{"formula": "the gas-phase reaction Ga(OEt) → Ga + OEt", "xc": "a collision-limit estimate on ωB97M-V//PBE0-D3(BJ)", "remark": "not checked against measurements", "log10 of an upper bound on the high-pressure rate constant in s⁻¹ (200 °C)": -26.3, "log10 of an upper bound on the high-pressure rate constant in s⁻¹ (300 °C)": -18.8, "log10 of an upper bound on the high-pressure rate constant in s⁻¹ (400 °C)": -13.4}